| Crystal | Case | Functional | Remark | Initial-state part of the Cu 2p3/2 shift (relative to Cu bonded to 2 O and 2 C in gaseous Cu(hfac)(vtms)) [eV] |
|---|---|---|---|---|
| α-cristobalite SiO$_2$(101) surface with 4.9 single silanol groups per nm² | Cu atom (in CHCuO2; bonded to 2 O and C, and to 2 O of the surface) of the adsorbed product of the step O-Cu(hfac)* + HCOOH → O-Cu(O2CH)* + Hhfac (earlier: Cu(hfac)2 binds at O-H and loses hfac as Hhfac), surface concentration Γ = 0.61 nm⁻² | r2SCAN ΔSCF on r2SCAN+rVV10 geometries | not checked against measurements; the product may have lower forms; about the mean of a spin-split line; less sure for a transition metal in a compound | 1.56 |